{"formula": "Sc5PBi3As", "sg": "Imm2", "xc": "PET-OMat-S (machine-learned potential)", "transverse acoustic velocity vT in polycrystalline form [km/s]": 2.272, "Debye temperature derived from elastic moduli [K]": 260.6}
{"formula": "BaSrCa4O6 (barium strontium calcium oxide)", "sg": "C2/m", "xc": "MACE-MPA-0 (machine-learned potential)", "transverse acoustic velocity vT in polycrystalline form [km/s]": 3.686, "Debye temperature derived from elastic moduli [K]": 483.7}
{"formula": "Sr3VPO8", "sg": "R3m", "xc": "PET-OMAD-S (machine-learned potential)", "transverse acoustic velocity vT in polycrystalline form [km/s]": 3.015, "Debye temperature derived from elastic moduli [K]": 423.8}
{"formula": "AlFeNi2C (aluminum iron nickel carbide)", "sg": "P4/mmm", "xc": "PBEsol", "transverse acoustic velocity vT in polycrystalline form [km/s]": 3.755, "Debye temperature derived from elastic moduli [K]": 575.0}
{"formula": "V-Pd-Ni-Ag compound V6Pd3Ni2Ag", "sg": "C2/m", "xc": "r2SCAN", "transverse acoustic velocity vT in polycrystalline form [km/s]": 3.103, "Debye temperature derived from elastic moduli [K]": 436.4}
{"formula": "YRu4As2P10", "sg": "P1", "xc": "SevenNet-l3i5 (machine-learned potential)", "transverse acoustic velocity vT in polycrystalline form [km/s]": 2.832, "Debye temperature derived from elastic moduli [K]": 377.3}
{"formula": "Mn-Rh-Cd-In compound MnRh6Cd3In2", "sg": "Cmmm", "xc": "PET-OMat-S (machine-learned potential)", "transverse acoustic velocity vT in polycrystalline form [km/s]": 2.289, "Debye temperature derived from elastic moduli [K]": 300.6}
{"formula": "CoNi3B4 (cobalt nickel boride)", "sg": "Cm", "xc": "SevenNet-l3i5 (machine-learned potential)", "transverse acoustic velocity vT in polycrystalline form [km/s]": 3.380, "Debye temperature derived from elastic moduli [K]": 567.1}
{"formula": "BaCaAuO2Cl", "sg": "P2/m", "xc": "SevenNet-0 (machine-learned potential)", "transverse acoustic velocity vT in polycrystalline form [km/s]": 1.886, "Debye temperature derived from elastic moduli [K]": 220.2}
{"formula": "V-W-Sn compound V5W3Sn", "sg": "Imm2", "xc": "PET-OMAD-S (machine-learned potential)", "transverse acoustic velocity vT in polycrystalline form [km/s]": 2.330, "Debye temperature derived from elastic moduli [K]": 318.5}
{"formula": "Ca4IrRh2PtSi4", "sg": "Pm", "xc": "MACE-MPA-0 (machine-learned potential)", "transverse acoustic velocity vT in polycrystalline form [km/s]": 2.618, "Debye temperature derived from elastic moduli [K]": 319.6}
{"formula": "ordered Ta0.75Nb0.25Ni2Cu", "sg": "Fmm2", "xc": "PET-OMat-S (machine-learned potential)", "transverse acoustic velocity vT in polycrystalline form [km/s]": 2.527, "Debye temperature derived from elastic moduli [K]": 362.8}
{"formula": "NaLi2Rh3S6", "sg": "R-3", "xc": "PET-OMat-S (machine-learned potential)", "transverse acoustic velocity vT in polycrystalline form [km/s]": 2.734, "Debye temperature derived from elastic moduli [K]": 354.5}
{"formula": "Hf-V-Ag compound Hf3V3Ag4", "sg": "Amm2", "xc": "MACE-MPA-0 (machine-learned potential)", "transverse acoustic velocity vT in polycrystalline form [km/s]": 1.693, "Debye temperature derived from elastic moduli [K]": 217.6}
{"formula": "RbNaCdSe2 (rubidium sodium cadmium selenide)", "sg": "Cccm", "xc": "PBEsol", "transverse acoustic velocity vT in polycrystalline form [km/s]": 1.309, "Debye temperature derived from elastic moduli [K]": 141.6}
{"formula": "SrPbCuO2F2", "sg": "Cmcm", "xc": "SevenNet-l3i5 (machine-learned potential)", "transverse acoustic velocity vT in polycrystalline form [km/s]": 2.274, "Debye temperature derived from elastic moduli [K]": 306.8}
{"formula": "Ti-Al-Cu compound Ti3AlCu12", "sg": "Fmm2", "xc": "EAM (force field)", "transverse acoustic velocity vT in polycrystalline form [km/s]": 1.956, "Debye temperature derived from elastic moduli [K]": 275.1}
{"formula": "Pb3SnTe3S", "sg": "Cm", "xc": "PET-MAD-S 1.6 (machine-learned potential)", "transverse acoustic velocity vT in polycrystalline form [km/s]": 1.238, "Debye temperature derived from elastic moduli [K]": 128.7}
{"formula": "Cs4CuAg3O4 (cesium copper silver oxide)", "sg": "Fmm2", "xc": "PBEsol", "transverse acoustic velocity vT in polycrystalline form [km/s]": 1.310, "Debye temperature derived from elastic moduli [K]": 148.5}
{"formula": "ordered Hf0.5Ti0.5NiSi0.25Ge0.75", "sg": "Cm", "xc": "SevenNet-l3i5 (machine-learned potential)", "transverse acoustic velocity vT in polycrystalline form [km/s]": 2.337, "Debye temperature derived from elastic moduli [K]": 312.9}
{"formula": "Mg2Zn3S4O", "sg": "C2", "xc": "r2SCAN", "transverse acoustic velocity vT in polycrystalline form [km/s]": 2.974, "Debye temperature derived from elastic moduli [K]": 375.2}
{"formula": "Sr4Cu4SbAs3", "sg": "I4mm", "xc": "SevenNet-l3i5 (machine-learned potential)", "transverse acoustic velocity vT in polycrystalline form [km/s]": 1.850, "Debye temperature derived from elastic moduli [K]": 213.9}
{"formula": "Hf3UN4", "sg": "Pm-3m", "xc": "MACE-MPA-0 (machine-learned potential)", "transverse acoustic velocity vT in polycrystalline form [km/s]": 2.692, "Debye temperature derived from elastic moduli [K]": 387.8}
{"formula": "Sc8C2BiPb3", "sg": "Amm2", "xc": "PET-OMat-S (machine-learned potential)", "transverse acoustic velocity vT in polycrystalline form [km/s]": 2.499, "Debye temperature derived from elastic moduli [K]": 295.2}
{"formula": "Fe-Co-Pt-Ni compound FeCoPt3Ni4", "sg": "Cm", "xc": "EAM (force field)", "transverse acoustic velocity vT in polycrystalline form [km/s]": 1.957, "Debye temperature derived from elastic moduli [K]": 287.6}
{"formula": "Nb2SnPb3", "sg": "Fdd2", "xc": "PET-MAD-S 1.6 (machine-learned potential)", "transverse acoustic velocity vT in polycrystalline form [km/s]": 2.067, "Debye temperature derived from elastic moduli [K]": 238.0}
{"formula": "CuAuB2S4", "sg": "P1", "xc": "PET-OMat-S (machine-learned potential)", "transverse acoustic velocity vT in polycrystalline form [km/s]": 2.426, "Debye temperature derived from elastic moduli [K]": 311.7}
{"formula": "Ta5V3Mo4Os4", "sg": "P-43m", "xc": "SevenNet-l3i5 (machine-learned potential)", "transverse acoustic velocity vT in polycrystalline form [km/s]": 1.763, "Debye temperature derived from elastic moduli [K]": 237.7}
{"formula": "Co-Pd-Ni compound Co4PdNi", "sg": "P-6m2", "xc": "PBEsol", "transverse acoustic velocity vT in polycrystalline form [km/s]": 3.319, "Debye temperature derived from elastic moduli [K]": 492.3}
{"formula": "Cu2Hg4Al2Te3Se5", "sg": "Pm", "xc": "PET-OMat-S (machine-learned potential)", "transverse acoustic velocity vT in polycrystalline form [km/s]": 1.645, "Debye temperature derived from elastic moduli [K]": 180.1}
{"formula": "Nb3W3Ga2", "sg": "R32", "xc": "SevenNet-l3i5 (machine-learned potential)", "transverse acoustic velocity vT in polycrystalline form [km/s]": 2.332, "Debye temperature derived from elastic moduli [K]": 306.2}
{"formula": "ordered Zn0.75Cd0.25GeN2", "sg": "P1", "xc": "SevenNet-0 (machine-learned potential)", "transverse acoustic velocity vT in polycrystalline form [km/s]": 3.524, "Debye temperature derived from elastic moduli [K]": 508.5}